Simulation summary

We ran SevenNet-0+D3(BJ) (machine-learned potential) on BaRbCO₃F in P-6m2 and found that its frequency of the lowest Γ-point optical mode (negative values denote imaginary frequencies) is 24.41 1/cm.

When AlIn₅P₄Sb₂ in P3m1 (uniaxial [1-100] strain of +0.75%) is calculated with SevenNet-l3i5 (machine-learned potential), the E_strain is 0.306 meV atom⁻¹ and the uniaxial stress σ (positive in tension) is 0.461 GPa.

When AlGaPdNi in F-43m is calculated with r2SCAN meta-GGA, the electron-phonon interaction constant lambda is 0.552 and the average distance an electron travels between collisions at room temperature is 9.083 nm.

When Cu₂LiKBr₄ in I222 is calculated with GW (G₀W₀@r²SCAN), the calculated E_gap is 3.70 eV.

We ran PET-MAD-S 1.6 (machine-learned potential) on GaTlCl₆ in R-3 and found that its ΔH_f is -1.01 eV per atom.

We ran SCAN on LaScPS in R3m (on the lattice of LaYPS) and found that its calculated E_gap is 0.00 eV.

We ran DFT-LDA on ZnCs₄P₂ in R-3m and found that its Debye temperature (elastic) is 130.3 K.

We ran WC on GaAuYHg in F-43m and found that its ΔH_f is -0.55 eV per atom.

We ran GAM on ZnSb₂ in Pna2₁ and found that its ΔH_f is 0.02 eV per atom.

When NbVO5 in Pmn21 (+0.8% biaxial strain in the (001) plane) is calculated with r2SCAN meta-GGA, the a is 3.729 angstrom, the b-axis length is 4.061 angstrom, the length of lattice vector c is 12.24 angstrom, the ρ is 4.011 g/cc, the average nearest-neighbor distance is 1.761 angstrom and the shortest V–X distance (X in the first shell) is 1.581 angstrom.

When Ca2Au in Cmce (+0.5% uniaxial strain along [100]) is calculated with HISS (remark: without LO-TO splitting), the top zone-centre optical mode is 175 1/cm.

We ran DFT-LDA on Mo₄Nb₃Ta in Pmmm (uniaxial [010] strain of +0.8%) and found that its N(E) within ~0.2 eV of E_F is 0.617 states/eV per atom.

As measured, Hf3N4 (I-43d) has a band gap of 1.8 eV (cubic (c-Hf3N4)). When cubic Hf₃N₄ is calculated with DD-RSH-CAM, the calculated E_gap is 1.87 eV.

When LaBaTe₂ in R-3m is calculated with SevenNet-0 (machine-learned potential), the frequency of the lowest Γ-point optical mode (negative values denote imaginary frequencies) is 56.80 1/cm.

When AgCd2GaTe4 in Pmn21 is calculated with HISS, the mean atomic volume is 32.6 Å3/atom.

We ran DFT-LDA on Al₂In₂SbAs₃ in P-4m2 (uniaxial [001] strain of -0.75%) and found that its mean atomic volume is 26.1 Å3/atom.